Computed values

[r2SCAN] La2Bi2O7 (space group P21): single-crystal elastic constant C44 = 40.7 GPa, single-crystal elastic constant C55 = 27.3 GPa, single-crystal elastic constant C66 = 37.6 GPa, single-crystal elastic constant C15 = -10.5 GPa, single-crystal elastic constant C25 = -11.2 GPa, single-crystal elastic constant C35 = 4.2 GPa
[r2SCAN] Zr2NiPd (space group Amm2, #38): single-crystal elastic constant C44 = 11.0 GPa, single-crystal elastic constant C55 = 76.7 GPa, single-crystal elastic constant C66 = 68.8 GPa
[r2SCAN] TiPd2Au4 (space group C2/m): single-crystal elastic constant C11 = 213 GPa, single-crystal elastic constant C12 = 155 GPa, single-crystal elastic constant C13 = 126 GPa, single-crystal elastic constant C22 = 218 GPa, single-crystal elastic constant C23 = 154 GPa, single-crystal elastic constant C33 = 223 GPa
[r2SCAN] La5Ir2O12 (space group C2/m): single-crystal elastic constant C44 = 43.8 GPa, single-crystal elastic constant C55 = 52.5 GPa, single-crystal elastic constant C66 = 50.7 GPa, single-crystal elastic constant C15 = 15.5 GPa, single-crystal elastic constant C25 = 1.2 GPa, single-crystal elastic constant C35 = 2.4 GPa
[r2SCAN] La4Zn2N (space group C2/m): single-crystal elastic constant C44 = 24.1 GPa, single-crystal elastic constant C55 = 23.9 GPa, single-crystal elastic constant C66 = 18.9 GPa, single-crystal elastic constant C15 = 0.6 GPa, single-crystal elastic constant C25 = -6.3 GPa, single-crystal elastic constant C35 = 3.2 GPa
[r2SCAN] rock-salt SnAs (space group Fm-3m): single-crystal elastic constant C11 = 158 GPa, single-crystal elastic constant C12 = 29.5 GPa, single-crystal elastic constant C44 = 32.4 GPa
[r2SCAN+rVV10] C6H16F2N2O6SU (space group P-1, #2): single-crystal elastic constant C24 = 1.6 GPa, single-crystal elastic constant C25 = -1.3 GPa, single-crystal elastic constant C26 = 7.3 GPa, single-crystal elastic constant C34 = -4.9 GPa, single-crystal elastic constant C35 = 3.9 GPa, single-crystal elastic constant C36 = -0.4 GPa
[r2SCAN] Hf4InSnC2 (space group P-6m2): single-crystal elastic constant C11 = 282 GPa, single-crystal elastic constant C12 = 74.3 GPa, single-crystal elastic constant C13 = 77.5 GPa, single-crystal elastic constant C33 = 269 GPa, single-crystal elastic constant C44 = 96.9 GPa
[r2SCAN+rVV10] CuC6O4N8H4 (space group P-1): single-crystal elastic constant C11 = 46.4 GPa, single-crystal elastic constant C12 = 15.9 GPa, single-crystal elastic constant C13 = 18.1 GPa, single-crystal elastic constant C22 = 93.2 GPa, single-crystal elastic constant C23 = 8.6 GPa, single-crystal elastic constant C33 = 36.8 GPa
[r2SCAN+U] VOF2 (space group P1, #1): single-crystal elastic constant C11 = 80.2 GPa, single-crystal elastic constant C12 = -33.4 GPa, single-crystal elastic constant C13 = 23.0 GPa, single-crystal elastic constant C22 = 82.1 GPa, single-crystal elastic constant C23 = 28.3 GPa, single-crystal elastic constant C33 = 131 GPa
[r2SCAN] MgSnP2O7 (space group P21/c, #14): single-crystal elastic constant C44 = 30.1 GPa, single-crystal elastic constant C55 = 49.4 GPa, single-crystal elastic constant C66 = 41.0 GPa, single-crystal elastic constant C15 = -9.3 GPa, single-crystal elastic constant C25 = -10.1 GPa, single-crystal elastic constant C35 = 17.4 GPa
[r2SCAN] LaAgAl (space group C2/m, #12): single-crystal elastic constant C11 = 95.2 GPa, single-crystal elastic constant C12 = 43.6 GPa, single-crystal elastic constant C13 = 36.1 GPa, single-crystal elastic constant C22 = 124 GPa, single-crystal elastic constant C23 = 38.0 GPa, single-crystal elastic constant C33 = 106 GPa
[r2SCAN] La3MoC3 (space group Cmcm): single-crystal elastic constant C44 = 45.3 GPa, single-crystal elastic constant C55 = 36.3 GPa, single-crystal elastic constant C66 = 36.6 GPa
[r2SCAN+rVV10] C4H7N8NaO3 (space group P-1, #2): single-crystal elastic constant C44 = 21.9 GPa, single-crystal elastic constant C55 = 3.0 GPa, single-crystal elastic constant C66 = 4.2 GPa, single-crystal elastic constant C14 = -1.0 GPa, single-crystal elastic constant C15 = -1.4 GPa, single-crystal elastic constant C16 = 1.0 GPa
[r2SCAN] TiRuSi (space group P-62m): single-crystal elastic constant C11 = 375 GPa, single-crystal elastic constant C12 = 139 GPa, single-crystal elastic constant C13 = 163 GPa, single-crystal elastic constant C33 = 266 GPa, single-crystal elastic constant C44 = 121 GPa
[r2SCAN] ordered Mg2.5Zn0.5N2 (space group Pmmn, #59): single-crystal elastic constant C11 = 245 GPa, single-crystal elastic constant C12 = 65.5 GPa, single-crystal elastic constant C13 = 56.7 GPa, single-crystal elastic constant C22 = 223 GPa, single-crystal elastic constant C23 = 57.6 GPa, single-crystal elastic constant C33 = 280 GPa
[r2SCAN+rVV10] BiSn3Se6 (space group P21/m, #11): single-crystal elastic constant C11 = 37.4 GPa, single-crystal elastic constant C12 = 29.0 GPa, single-crystal elastic constant C13 = 24.5 GPa, single-crystal elastic constant C22 = 85.8 GPa, single-crystal elastic constant C23 = 18.4 GPa, single-crystal elastic constant C33 = 35.1 GPa
[r2SCAN] SrAgSeF (space group P4/nmm, #129): single-crystal elastic constant C11 = 110 GPa, single-crystal elastic constant C12 = 34.3 GPa, single-crystal elastic constant C13 = 44.0 GPa, single-crystal elastic constant C33 = 72.9 GPa, single-crystal elastic constant C44 = 32.2 GPa, single-crystal elastic constant C66 = 26.5 GPa
[r2SCAN] Zr4Pd3Au (space group Pm, #6): single-crystal elastic constant C44 = 58.4 GPa, single-crystal elastic constant C55 = 11.1 GPa, single-crystal elastic constant C66 = 65.4 GPa, single-crystal elastic constant C15 = -2.0 GPa, single-crystal elastic constant C25 = 0.2 GPa, single-crystal elastic constant C35 = -0.9 GPa
[r2SCAN] K2Si2O5 (space group Cc, #9): single-crystal elastic constant C44 = 33.9 GPa, single-crystal elastic constant C55 = 28.4 GPa, single-crystal elastic constant C66 = 33.1 GPa, single-crystal elastic constant C15 = 5.0 GPa, single-crystal elastic constant C25 = 4.6 GPa, single-crystal elastic constant C35 = 3.2 GPa
[r2SCAN+U] Sr2ScMoO6 (space group C2/m, #12): single-crystal elastic constant C46 = 17.8 GPa
[r2SCAN] HfVPt6 (space group P4/mmm, #123): single-crystal elastic constant C11 = 352 GPa, single-crystal elastic constant C12 = 199 GPa, single-crystal elastic constant C13 = 195 GPa, single-crystal elastic constant C33 = 356 GPa, single-crystal elastic constant C44 = 135 GPa, single-crystal elastic constant C66 = 141 GPa
[r2SCAN+U] Ca2CoAlO5 (space group P1, #1): single-crystal elastic constant C11 = 238 GPa, single-crystal elastic constant C12 = 87.7 GPa, single-crystal elastic constant C13 = 90.1 GPa, single-crystal elastic constant C22 = 233 GPa, single-crystal elastic constant C23 = 111 GPa, single-crystal elastic constant C33 = 203 GPa
[r2SCAN] Sc6As3PS2 (space group C2/m, #12): single-crystal elastic constant C46 = -8.7 GPa
[r2SCAN] Mg3PdCu (space group Cmcm, #63): single-crystal elastic constant C11 = 134 GPa, single-crystal elastic constant C12 = 58.8 GPa, single-crystal elastic constant C13 = 25.8 GPa, single-crystal elastic constant C22 = 72.5 GPa, single-crystal elastic constant C23 = 58.8 GPa, single-crystal elastic constant C33 = 134 GPa
[r2SCAN] TiMn3Pd12 (space group P4/mmm, #123): single-crystal elastic constant C11 = 216 GPa, single-crystal elastic constant C12 = 144 GPa, single-crystal elastic constant C13 = 146 GPa, single-crystal elastic constant C33 = 214 GPa, single-crystal elastic constant C44 = 91.5 GPa, single-crystal elastic constant C66 = 92.2 GPa
[r2SCAN] Sr2MgGa7 (space group P-4m2, #115): single-crystal elastic constant C11 = 89.6 GPa, single-crystal elastic constant C12 = 39.4 GPa, single-crystal elastic constant C13 = 29.2 GPa, single-crystal elastic constant C33 = 116 GPa, single-crystal elastic constant C44 = 38.7 GPa, single-crystal elastic constant C66 = 36.6 GPa
[r2SCAN] YRuPd2Ga4 (space group R-3m): single-crystal elastic constant C11 = 227 GPa, single-crystal elastic constant C12 = 109 GPa, single-crystal elastic constant C13 = 73.5 GPa, single-crystal elastic constant C33 = 140 GPa, single-crystal elastic constant C44 = 54.8 GPa, single-crystal elastic constant C14 = -29.9 GPa
[r2SCAN] CaNi2GeSi (space group I4mm): single-crystal elastic constant C11 = 193 GPa, single-crystal elastic constant C12 = 45.3 GPa, single-crystal elastic constant C13 = 75.9 GPa, single-crystal elastic constant C33 = 161 GPa, single-crystal elastic constant C44 = 62.0 GPa, single-crystal elastic constant C66 = 39.6 GPa
[r2SCAN] Mg2Ni3Cu (space group R-3m, #166): single-crystal elastic constant C11 = 217 GPa, single-crystal elastic constant C12 = 92.6 GPa, single-crystal elastic constant C13 = 80.6 GPa, single-crystal elastic constant C33 = 222 GPa, single-crystal elastic constant C44 = 59.3 GPa, single-crystal elastic constant C14 = 12.6 GPa
[r2SCAN] V6MoRh (space group Cmmm): single-crystal elastic constant C44 = 112 GPa, single-crystal elastic constant C55 = 59.9 GPa, single-crystal elastic constant C66 = 44.2 GPa
[r2SCAN] Sr2EuSbO6 (space group P21/c): single-crystal elastic constant C46 = -4.5 GPa